Q: What does r²SCAN give for the strontium indium nitride Sr4In2N [I4_1/amd, tetragonal]?
A: The rms Fermi velocity is 3.20 10⁵ m/s, the ħω_p,a is 2.40 eV, the plasma frequency ωp along b is 2.40 eV and the Drude plasma frequency for E ∥ c is 1.07 eV.

Q: What does G0W0 from r2SCAN (with r2SCAN's spin-orbit coupling added) give for the calcium cadmium selenide Ca2CdSe3 [Cc, monoclinic]?
A: The calculated G0W0+SOC direct band gap is 3.75 eV and the calculated ΔEg (direct minus fundamental, SOC-corrected G0W0) is 0.01 eV.